Sr3MgNb2O9 (P-3m1), on the lattice of Ba3MgNb2O9
functional: DFT-PBE
mean nearest-neighbour distance: 2.170 angstrom
mean bond length between the Sr site and its 12 nearest neighbours: 2.915 angstrom

O4 Pt2 Si1 (Fd-3m), constrained to the Ni2SiO4 lattice
functional: DFT-PBEsol
mean nearest-neighbour distance: 1.725 angstrom
mean bond length between the Pt site and its 6 nearest neighbours: 2.104 angstrom

HfVN2 (P4/mmm), -3.6% uniaxial strain along [100], other dimensions held
functional: DFT-PBE
remark: not the ground state
mean nearest-neighbour distance: 2.154 angstrom
shortest center-to-vertex distance in the V coordination polyhedron: 2.154 angstrom
distance from V to its farthest first-shell neighbor: 2.196 angstrom

MgAl2O4 spinel (Fd-3m), ε_biax = -1.5% in the (001) plane, all other strains zero
functional: DFT-PBEsol
mean nearest-neighbour distance: 1.905 angstrom
shortest center-to-vertex distance in the Al coordination polyhedron: 1.903 angstrom
distance from Al to its farthest first-shell neighbor: 1.914 angstrom

Ca1 O9 Pb2 Ta3 (P4/mmm), ε_biax = +1% in the (001) plane, all other strains zero
functional: DFT-PBEsol
mean nearest-neighbour distance: 2.174 angstrom
shortest center-to-vertex distance in the O coordination polyhedron: 1.973 angstrom
distance from O to its farthest first-shell neighbor: 2.042 angstrom

ordered Cd0.75Zn0.25Se (P3m1), +1.5% shear deformation between [11-20] and [1-100]
functional: DFT-PBE
mean nearest-neighbour distance: 2.606 angstrom
shortest center-to-vertex distance in the Se coordination polyhedron: 2.487 angstrom
distance from Se to its farthest first-shell neighbor: 2.686 angstrom

Ge1 Sb2 Se1 Te3, sheet, +1% uniaxial strain along the shortest lattice vector
functional: DFT-PBEsol
mean nearest-neighbour distance: 2.911 angstrom
distance between the outermost atomic planes: 10.59 angstrom
shortest center-to-vertex distance in the Te coordination polyhedron: 2.778 angstrom
distance from Te to its farthest first-shell neighbor: 3.179 angstrom
in-plane transverse strain: -0.236 %

Ba4 Sb3 (I-43d), constrained to the Ba4Bi3 lattice
functional: DFT-r2SCAN
mean nearest-neighbour distance: 3.556 angstrom
mean bond length between the Sb site and its 8 nearest neighbours: 3.697 angstrom

Al2 O8 Ta1 V1 (Cm), constrained to the Al2TaNbO8 lattice
functional: DFT-PBEsol
mean nearest-neighbour distance: 1.821 angstrom
mean bond length between the V site and its 6 nearest neighbours: 1.966 angstrom

Ag3 Rb5 (P3m1), constrained to the K5Ag3 lattice
functional: DFT-PBE
mean nearest-neighbour distance: 3.439 angstrom
average Rb-site bond length (first coordination sphere): 4.118 angstrom

Ge1 O6 Si2 (C2), ε_biax = +3.6% in the (001) plane, all other strains zero
functional: DFT-PBEsol
mean nearest-neighbour distance: 1.651 angstrom
shortest center-to-vertex distance in the Ge coordination polyhedron: 1.760 angstrom
distance from Ge to its farthest first-shell neighbor: 1.760 angstrom

Bi2 Ni1 (P31m), constrained to the PtBi2 lattice
functional: DFT-PBEsol
mean nearest-neighbour distance: 2.660 angstrom
mean bond length between the Ni site and its 8 nearest neighbours: 2.771 angstrom

O5 Ta2 (Cmmm), +1.6% [100] uniaxial strain, lateral dimensions fixed
functional: DFT-r2SCAN
mean nearest-neighbour distance: 1.948 angstrom
shortest center-to-vertex distance in the O coordination polyhedron: 1.912 angstrom
distance from O to its farthest first-shell neighbor: 2.207 angstrom

Ba4 O12 Pb1 Sn1 Zr2 (I4/mmm), +2.25% shear deformation between [110] and [001]
functional: DFT-PBEsol
mean nearest-neighbour distance: 2.243 angstrom
shortest center-to-vertex distance in the Ba coordination polyhedron: 2.918 angstrom
distance from Ba to its farthest first-shell neighbor: 2.996 angstrom

WVN2 (P4/mmm), on the lattice of NbVN2
functional: DFT-PBE
mean nearest-neighbour distance: 2.142 angstrom
mean bond length between the W site and its 6 nearest neighbours: 2.151 angstrom

Ti3Ru5 (Im-3m), on the lattice of Ti3Fe5
functional: DFT-PBEsol
mean nearest-neighbour distance: 2.492 angstrom
mean bond length between the Ru site and its 8 nearest neighbours: 2.492 angstrom

alabandite (MnS), constrained to the MnSe lattice
functional: DFT-PBEsol
mean nearest-neighbour distance: 2.617 angstrom
mean bond length between the S site and its 6 nearest neighbours: 2.617 angstrom

Ga2 O4 Zn1, sheet
functional: DFT-PBEsol
mean nearest-neighbour distance: 1.864 angstrom
distance between the outermost atomic planes: 7.092 angstrom
a: 3.091 angstrom
average O-site bond length (first coordination sphere): 1.968 angstrom

ordered Mg0.5Zn0.5Se (P3m1), ε_biax = +1.6% in the (0001) plane, all other strains zero
functional: DFT-PBEsol
mean nearest-neighbour distance: 2.497 angstrom
shortest center-to-vertex distance in the Mg coordination polyhedron: 2.554 angstrom
distance from Mg to its farthest first-shell neighbor: 2.605 angstrom

Ag1 In1 O3 (R3m), constrained to the CuInO3 lattice
functional: DFT-PBEsol
mean nearest-neighbour distance: 1.985 angstrom
mean bond length between the Ag site and its 5 nearest neighbours: 1.962 angstrom

Hf2ZrNbO8 (Pmm2), +1.5% uniaxial strain along [100], other dimensions held
functional: DFT-PBE
mean nearest-neighbour distance: 2.068 angstrom
shortest center-to-vertex distance in the Nb coordination polyhedron: 2.044 angstrom
distance from Nb to its farthest first-shell neighbor: 2.063 angstrom

Ba4 Bi3 (I-43d), constrained to the Sr4Bi3 lattice
functional: DFT (LDA)
mean nearest-neighbour distance: 3.364 angstrom
mean bond length between the Ba site and its 9 nearest neighbours: 3.537 angstrom

YSc4InN6 (C2/m), +2.4% biaxial strain in the (001) plane, other dimensions held
functional: DFT-r2SCAN
mean nearest-neighbour distance: 2.274 angstrom
shortest center-to-vertex distance in the Y coordination polyhedron: 2.343 angstrom
distance from Y to its farthest first-shell neighbor: 2.416 angstrom

Bi1 Ge1 S4 Sb1 (R3m), ε_biax = +2% in the (0001) plane, all other strains zero
functional: rev-vdW-DF2
mean nearest-neighbour distance: 2.714 angstrom
shortest center-to-vertex distance in the Bi coordination polyhedron: 2.767 angstrom
distance from Bi to its farthest first-shell neighbor: 2.946 angstrom